DFT results

Formula, System, Theory, Remark, Lattice thermal conductivity at room temperature with defect scattering from the mass difference only [W/m-K]
4H-silicon carbide, "F(C) defect, 4H, hex. C site, net charge +3, 1E+20 defects/cc, excl. free-carrier scattering, orientation avg.", HSE06 (partly with r²SCAN force constants) + T-matrix and Boltzmann transport, "the same calculation in r2SCAN missed its lab check on dopants that give free carriers; rough, as a distortion around the defect is nearly unstable", 456